Formula, Space group, Case, Functional, Remark, Result
AgSn₂Sb, R3̄m, -, MACE-MPA-0 (machine-learned potential), without LO-TO splitting, highest-frequency Γ mode without LO–TO splitting 100 1/cm
Cu₂ZnIn₂S₅, Cm, -, WC, -, calculated min. direct gap 0.181 eV
CuAl2-type iron digermanide, -, sheared by +4.5% between the [110] and [001] axes, PBEsol, -, average distance from each atom to its closest neighbor 2.472 Å; minimum first-shell coordination distance d_min of Ge 2.468 Å; distance from Ge to its farthest first-shell neighbor 3.108 Å
NbNi₄, R3̄m, -, PBEsol, -, density of states N(E) averaged over approximately EF ± 0.2 eV 1.563 states/eV per atom; spin polarisation in the vicinity of the Fermi level -52.96 %; maximum local spin moment 0.606 μB
MgNa2SnS4, I-4, on the lattice of MgNa2SnSe4, MGGAC, -, reciprocal of the direction-averaged inverse hole effective mass 1.010 m₀
FeCo₃Pd₃, Imm2, under 8 GPa pressure, LDA, -, density of states N(E) averaged over approximately EF ± 0.2 eV 0.841 states/eV per atom; spin polarisation in the vicinity of the Fermi level -63.19 %; maximum local spin moment 2.781 μB
FeCo₃Si₂, C2/m, under 10 GPa pressure, HSE06, -, magnetic moment per atom 1.17 Bohr magnetons per atom
C4H4N8, P21/c, -, TASK, -, calculated VBM–CBM gap 2.85 eV
Ta₃SBr₇, Cm, [010] axis strained uniaxially by -3%, r2SCAN+D3(BJ), -, reflectivity R(λ = 589 nm) 23.20 %; n at 589 nm 2.856; 589 nm extinction coefficient 0.077; n at 193 nm 2.594; 193 nm extinction coefficient 1.172
TiRuNiSi₃, R3m, -, PET-OMat-S (machine-learned potential), -, bulk modulus 160 GPa
NaAu₃HfTe₄, P4̄3m, +3.6% (001) biaxial strain, HSE06, -, electron band mass 0.17 m₀
Ga2Al5Sb7, R3m, +2% biaxial strain in the (0001) plane, r2SCAN+rVV10, -, calculated VBM–CBM gap 0.50 eV